Formula  Space group  Method  Largest squared electromechanical coupling factor for thickness-shear vibration [%]  Maximum effective transverse piezoelectric stress constant of a clamped thin film [C/m²]  Largest energy harvesting figure of merit e_31,f²/ε [GPa]
RhSbTe  P213, #198  r2SCAN meta-GGA  0.2  0.23  0.21